With PBEsol on HSE06 geometries, we obtain for the fluorine-magnesium pair (F_O–Mg_Zr) in monoclinic ZrO2 (charge 0, spin 1/2, on the O site with 3 Zr at a mean 2.09 Å, about C1 symmetry, nucleus: Zr with 7 O at 2.03 to 2.26 Å, 2.2 Å from the atom with the most spin) (remark: this charge is never the stable one) a C_Q(⁹¹Zr) of 11.0 MHz and a spin-up minus spin-down electron count in the atom's Voronoi cell of -0.013 electrons.